Q: What does r²SCAN give for MgAl2Ge2 (P-3m1, no. 164)?
A: The computed bandgap energy is 0.00 eV.

Task: estimate the r²SCAN result for LaRhGe2Si (I4mm, no. 107).
Answer: free-carrier plasma frequency 4.32 eV, RMS Fermi velocity 6.42 ×10⁵ m/s, ρλ 17.7 ×10⁻¹⁶ Ω m², smallest principal plasma frequency 4.25 eV, plasma frequency along the direction where it is highest 4.47 eV and electrical resistivity times electron mean free path (ρ·λ) for transport along the best axis 15.7 ×10⁻¹⁶ Ω m²